DFT results

| Compound | Theory | Interface energy [J/m²] |
|---|---|---|
| Zr3Au/6H-SiC (0001) | r2SCAN | 1.06 |
| ScGe on GaN(000-1) | r2SCAN | 0.27 |
| Hf2Ni/6H-SiC (000-1) | r2SCAN | 0.72 |
| MgAu on ZnO(000-1) | r2SCAN | -0.77 |
| ScNi2Ga/Si (100) | r2SCAN | 0.02 |
| PdTe2/ZnO (0001) | r2SCAN | 1.13 |
| Tl/6H-SiC (0001) | r2SCAN | 2.36 |
| AgZn/4H-SiC (0001) | r2SCAN | 1.74 |
| Mo3Ga/ZnS (110) | r2SCAN | 1.63 |
| ScRu/InAs (110) | r2SCAN | -0.61 |
| Sm/Ga2AsSb (001) | r2SCAN | -3.10 |
| PdSi/4H-SiC (0001) | r2SCAN | 1.52 |